Calculated properties

We ran RPBE on the (60-61) twin boundary in WC-type TaN (remark: not checked against measurements; a lower structure may exist) and found that its γ_GB is 2.088 J/m2.

We ran PBEsol on the Σ3 (110) twist grain boundary in fcc Au (remark: the same calculation in r2SCAN missed its lab check) and found that its γ_GB is 0.416 J/m2.